Computed values

DFT (r2SCAN) predicts that the intermetallic RbAu5 (10-10) surface (space group P6/mmm) (Au termination above 2 Au) has an electron work function of 5.08 eV.
DFT (r2SCAN) predicts that the intermetallic Mg2PdIn (001) surface (space group P4/mmm) (Mg termination above Pd) has an electron work function of 3.24 eV.
DFT (r2SCAN) predicts that the A15 Nb3In (110) surface (half a plane of Nb termination above In) has an electron work function of 3.95 eV.
DFT (r2SCAN) gives the (100) surface of Er2Pd2In (space group P4/mbm) (ending in In over Pd) an electron work function of 4.16 eV.
r2SCAN+rVV10 predicts that the (103) facet of Ba7Bi3O2 (barium bismuth oxide) (space group I4/mmm) (half a plane of Bi termination above Ba) has an electron work function of 2.19 eV.
DFT (r2SCAN) predicts that the (210) facet of La5Cu5O13 (lanthanum copper oxide) (space group P4/m) (CuO termination above O and La2CuO) has an electron work function of 4.84 eV.
DFT (r2SCAN) gives the (001) facet of YRu4B4 (yttrium ruthenium boride) (space group I41/acd) (2 B termination above 2 Ru) an electron work function of 5.02 eV.
DFT (r2SCAN) gives the (001) facet of ThRhSi3 (thorium rhodium silicide) (space group I4mm) (Th termination above Si) an electron work function of 2.73 eV.
DFT (r2SCAN) predicts that the inverse Heusler Fe2NiGa (100) surface (FeNi termination above FeGa) has an electron work function of 4.10 eV.
r2SCAN+rVV10 predicts that the (001) surface of Ag2CuSnSe4 (space group I-4) (ending in AgCu over 2 Se) has an electron work function of 5.08 eV.
DFT (r2SCAN) predicts that the (001) facet of NbP2 (niobium phosphide) (space group C2/m) (half a plane of P termination above Nb) has an electron work function of 4.30 eV.
DFT (r2SCAN) predicts that the (10-11) facet of Hf5S8 (hafnium sulfide) (space group R-3m) (half a plane of S termination above 2 Hf) has an electron work function of 5.27 eV.
DFT (r2SCAN) gives the (001) facet of Ca2ZnSi3 (calcium zinc silicide) (space group Fmmm) (ZnSi termination above 2 Si) an electron work function of 4.34 eV.
DFT (r2SCAN) predicts that the (011) facet of DyCr6Ge6 (dysprosium chromium germanide) (space group Amm2) (2 Ge termination above Dy) has an electron work function of 3.87 eV.
DFT (r2SCAN) predicts that the (011) surface of Mn2CoSn (space group Imm2) (ending in Mn over Sn) has an electron work function of 3.72 eV.
DFT (r2SCAN) gives the (100) facet of NiPtSi2 (nickel platinum silicide) (space group P21/m) (half a plane of Si termination above 2 Pt) an electron work function of 5.03 eV.
DFT (r2SCAN) predicts that the (011) surface of Sc3SiS2 (space group Immm) (ending in Sc over Si) has an electron work function of 3.12 eV.
DFT (r2SCAN) gives the (001) surface of BaPt2InSn (space group P21/m) (ending in half a plane of Ba over Sn) an electron work function of 1.92 eV.
DFT (r2SCAN) predicts that the (001) facet of Ca2Pd3GaSi4 (calcium palladium gallium silicide) (space group P-4m2) (Pd termination above 2 Si) has an electron work function of 4.46 eV.
DFT (r2SCAN) gives the (100) facet of Mo2MnB2 (molybdenum manganese boride) (space group P4/mbm) (half a plane of Mn termination above B) an electron work function of 4.16 eV.
DFT (r2SCAN) predicts that the Y4GeN3 (21-30) surface (space group P63/mmc) (Ge (out of Y2GeN2) termination above 2 Y (out of Y4N2), 2 N (out of Y2GeN2), Y2Ge (out of Y2GeN2), Y2N2 (out of Y4N2), Y2N2 (out of Y2GeN2) and Y2GeN2) has an electron work function of 2.27 eV.
DFT (r2SCAN) gives the (010) facet of HfZr5N3 (hafnium zirconium nitride) (space group Cmmm) (Zr termination above Zr2N2 and Hf) an electron work function of 3.33 eV.
DFT (r2SCAN) gives the intermetallic Y4Ni3Pt (001) surface (space group Pm) (Y termination above Ni, Ni, Y, Y and Pt) an electron work function of 2.53 eV.
DFT (r2SCAN) gives the (110) facet of Zr4Co4Ge7 (zirconium cobalt germanide) (space group I4/mmm) (half a plane of Ge termination above 2 Ge and Zr) an electron work function of 4.59 eV.
DFT (r2SCAN) predicts that the (100) facet of Pd3PtS4 (palladium platinum sulfide) (space group P42/m) (half a plane of Pd termination above Pd and 2 S) has an electron work function of 5.11 eV.
r2SCAN+rVV10 predicts that the (0001) facet of Sr8AuN4 (strontium gold nitride) (space group R-3m) (Au termination above 4 Sr) has an electron work function of 3.35 eV.
DFT (r2SCAN) gives the Cu2CdGeSe3S (010) surface (space group Cm) (CuSe termination above CuSe) an electron work function of 5.60 eV.
DFT (r2SCAN) gives the (10-12) facet of Nb5N6 (niobium nitride) (space group P63/mcm) (N termination above Nb, N and Nb) an electron work function of 3.36 eV.
r2SCAN+rVV10 gives the (0001) facet of Ba5Sb3 (barium antimonide) (space group P63/mcm) (half a plane of Ba termination above Ba3Sb3) an electron work function of 1.56 eV.
DFT (r2SCAN) gives the ilmenite AgBiO3 (0001) surface (Ag termination above 3 O) an electron work function of 6.24 eV.
DFT (r2SCAN) gives the (001) surface of MgTiZn2 (space group P4/mmm) (ending in half a plane of MgTi over 2 Zn) an electron work function of 3.52 eV.
DFT (r2SCAN) gives the intermetallic TiRhIrZn (100) surface (space group F-43m) (RhIr termination above TiZn) an electron work function of 4.41 eV.